| formula | space group | system | theory | remark | result |
|---|---|---|---|---|---|
| TiWN2 | Pmm2 | neutral titanium on the tungsten site, supercell size: 32 atoms | DFT-PBEsol | doubtful | total spin moment per cell 0.301 Bohr magnetons; largest single-site spin moment (m_max) 0.074 Bohr magnetons |
| LaYNb2O8 | C2 | substitutional hydrogen on the oxygen site (site 1 of 4), with 12.5% hydrogen | DFT-PBEsol | doubtful: the run may have ended in a false, metastable or unconverged electronic or spin state | total spin moment per cell 0.042 Bohr magnetons; largest single-site spin moment (m_max) 0.020 Bohr magnetons |
| YTiSi | P4/nmm | neutral vacant silicon site, supercell size: 24 atoms | DFT-r2SCAN | doubtful | total spin moment per cell 3.471 Bohr magnetons |
| MgZn2Te3 | P3m1 | Sb substituting for Mg, 1 in 4 | DFT-HSE06 | doubtful | total spin moment per cell 0.999 Bohr magnetons |
| MgZnO2 | P3m1 | neutral Mg vacancy, under +2% of biaxial strain in the (0001) plane, 36-atom cell | optB88-vdW+U | - | total spin moment per cell 2 Bohr magnetons; largest single-site spin moment (m_max) 0.273 Bohr magnetons |
| CrSiTe3 | R-3 | substitutional aluminum on the silicon site, 1 of 6 replaced | PBE+rVV10L+U | doubtful: the moment doesn't fit the electron count, so bands are partly filled on this k-mesh | total spin moment per cell 18.06 Bohr magnetons; largest single-site spin moment (m_max) 3.601 Bohr magnetons |
| wurtzite InP | P63mc | substitutional germanium on the phosphorus site, with 25% germanium | DFT-PBE | doubtful | total spin moment per cell 0.182 Bohr magnetons; largest single-site spin moment (m_max) 0.064 Bohr magnetons |
| antifluorite Li2S | - | neutral hydrogen at an interstitial site, supercell size: 48 atoms | DFT-PBEsol | - | total spin moment per cell 1 Bohr magnetons |
| C | - | lithium on a lattice site in a sheet, with 2.08% lithium | DFT-r2SCAN | doubtful: the moment doesn't fit the electron count, so bands are partly filled on this k-mesh | total spin moment per cell 2 Bohr magnetons; largest single-site spin moment (m_max) 0.238 Bohr magnetons |
| Ge3N4 | I-43d | substitutional bismuth on the germanium site, 1 of 12 replaced | DFT-PBEsol | doubtful: the moment doesn't fit the electron count, so bands are partly filled on this k-mesh | total spin moment per cell 0.778 Bohr magnetons; largest single-site spin moment (m_max) 0.101 Bohr magnetons |
| InGa7Se8 | Pm | Cl substituting for Se (site 8 of 8), 6.25% Cl | DFT (LDA) | doubtful: the moment doesn't fit the electron count, so bands are partly filled on this k-mesh | total spin moment per cell 0.601 Bohr magnetons; largest single-site spin moment (m_max) 0.188 Bohr magnetons |
| BaSr2Ti3O9 | P4/mmm | neutral vacant strontium site, supercell size: 30 atoms | DFT-r2SCAN | - | total spin moment per cell 1.997 Bohr magnetons |
| 3R-ZnIn2S4 | - | substitutional tin on the indium site (6-fold site), with 25% tin | DFT (LDA) | doubtful | total spin moment per cell 0.225 Bohr magnetons; largest single-site spin moment (m_max) 0.080 Bohr magnetons |
| H2MnO2 | - | neutral vacant manganese site in a sheet, supercell size: 35 atoms | DFT-PBEsol | not the ground state | total spin moment per cell 28 Bohr magnetons |
| S | P3121 | Br substituting for S, under +1.5% of biaxial strain in the (0001) plane, 1 in 24 | revPBE | - | total spin moment per cell 1 Bohr magnetons; largest single-site spin moment (m_max) 0.238 Bohr magnetons |
| ordered MoS0.25Se0.75Te | P3m1 | neutral molybdenum on the selenium site (site 3 of 3), supercell size: 48 atoms | r2SCAN+rVV10 | - | total spin moment per cell 2 Bohr magnetons |
| ordered In0.25Ga0.75Te | P3m1 | substitutional zinc on the gallium site (site 1 of 3), 1 of 12 replaced | DFT (LDA) | doubtful | total spin moment per cell 0.000 Bohr magnetons; largest single-site spin moment (m_max) 0.000 Bohr magnetons |
| zinc-blende GaP | F-43m | substitutional silicon on the gallium site, with 12.5% silicon | DFT-HSE06 | doubtful | total spin moment per cell 0.000 Bohr magnetons; largest single-site spin moment (m_max) 0.000 Bohr magnetons |
| ordered Hf0.25Zr0.75O2 | I-42m | neutral vacant zirconium site (site 1 of 2), supercell size: 24 atoms | WC | - | total spin moment per cell 4 Bohr magnetons; largest single-site spin moment (m_max) 0.607 Bohr magnetons |
| WS2 | - | substitutional vanadium on the tungsten site in a sheet, 1 of 12 replaced | DFT-r2SCAN | doubtful | total spin moment per cell 1 Bohr magnetons |
| B1 BaS | - | neutral lithium at an interstitial site, supercell size: 32 atoms | revPBE | doubtful | total spin moment per cell 0.247 Bohr magnetons; largest single-site spin moment (m_max) 0.002 Bohr magnetons |
| orthorhombic LaCrO3 | - | substitutional nitrogen on the oxygen site (site 2 of 2), with 8.33% nitrogen | RPBE | not the ground state | total spin moment per cell 11 Bohr magnetons; largest single-site spin moment (m_max) 2.564 Bohr magnetons |
| ordered Al1.5Ga0.5O3 | Cm | substitutional germanium on the aluminum site (site 3 of 3), 1 of 12 replaced | r2SCAN+D3(BJ) | - | total spin moment per cell 1 Bohr magnetons; largest single-site spin moment (m_max) 0.168 Bohr magnetons |
| WMoO6 | P4mm | neutral Mo vacancy, 32-atom cell | DFT-PBEsol | doubtful: the moment doesn't fit the electron count, so bands are partly filled on this k-mesh | total spin moment per cell 0.903 Bohr magnetons; largest single-site spin moment (m_max) 0.130 Bohr magnetons |